Calculated properties

formula, symmetry, case, functional, calculated gap between filled and empty levels [eV]
SrCuAs, P63/mmc, "Sn substituting for As, 4.17% Sn", r2SCAN+D3(BJ), 0.000
Bi2SbSe3, P-3m1, -, r2SCAN+D3(BJ), 0.000